DFT results

Calculations on Ag$_2$AlFeCl$_6$I$_2$ [P1] (non-spin-polarized) with DFT-LDA (remark: doubtful: it includes the strain energy of another functional's geometry) yield an energy relative to the ferromagnetic start of 1502 meV per Fe atom.
Calculations on Cs$_2$FeBrF$_6$ [I4/mmm] (non-spin-polarized) with rSCAN (remark: doubtful: it includes the strain energy of another functional's geometry) yield an energy relative to the ferromagnetic start of 2441 meV per Fe atom.
Calculations on CaFe$_4$Sb$_{12}$ [Im-3] (non-spin-polarized) with SCAN (remark: doubtful: it includes the strain energy of another functional's geometry) yield an energy relative to the ferromagnetic start of 116.1 meV per Fe atom.
With WC, we obtain for Fe3AlGe2 [P6/mmm] (no spin) (remark: doubtful: it includes the strain energy of another functional's geometry) an energy relative to the ferromagnetic start of 243.1 meV per Fe atom.
With RPA@PBEsol, we obtain for Fe$_6$InSi [R-3m] (non-spin-polarized) (remark: doubtful: it includes the strain energy of another functional's geometry) an energy relative to the ferromagnetic start of 302.7 meV per Fe atom.
Calculations on FeSn [C2/m] (no spin) with r2SCAN meta-GGA (remark: doubtful: it includes the strain energy of another functional's geometry) yield an energy relative to the ferromagnetic start of 667.1 meV per Fe atom.
With r2SCAN meta-GGA, we obtain for FePt$_5$ [Cmmm] ((010)-layered antiferromagnetic order) (remark: doubtful: it includes the strain energy of another functional's geometry) an energy relative to the ferromagnetic start of 12.55 meV per Fe atom.
With RPA@PBEsol, we obtain for FeAu [R-3m] (non-spin-polarized) (remark: doubtful: it includes the strain energy of another functional's geometry) an energy relative to the ferromagnetic start of 836.1 meV per Fe atom.
Calculations on ferric antimonate [I4$_1$md] (non-spin-polarized) with SCAN (remark: doubtful: it includes the strain energy of another functional's geometry) yield an energy relative to the ferromagnetic start of 361.3 meV per Fe atom.
Calculations on Fe$_2$InGa$_3$Se$_8$ [C2] (non-spin-polarized) with r2SCAN meta-GGA (remark: doubtful: it includes the strain energy of another functional's geometry) yield an energy relative to the ferromagnetic start of 2154 meV per Fe atom.
Calculations on Fe$_2$Ga$_2$O$_5$ [P-3m1] ((11-20)-layered antiferromagnetic order) with r2SCAN-L (remark: doubtful: it includes the strain energy of another functional's geometry) yield an energy relative to the ferromagnetic start of 78.89 meV per Fe atom.
With MS0, we obtain for Sc$_3$FeO$_6$ [Cmc2$_1$] ((001)-layered antiferromagnetic order) (remark: doubtful: it includes the strain energy of another functional's geometry) an energy relative to the ferromagnetic start of -8.62 meV per Fe atom.